PET-OMat-S (machine-learned potential) gives orthorhombic Ni3Cu3In2 (Pmm2) a G_VRH of 44.53 GPa, a Young's modulus (Voigt–Reuss–Hill average) of 120.4 GPa, an isotropic Poisson ratio (VRH) of 0.352, a longitudinal sound velocity vl (polycrystalline) of 4.624 km/s, a polycrystalline shear wave velocity of 2.210 km/s and a Debye temperature from elastic constants of 310.2 K.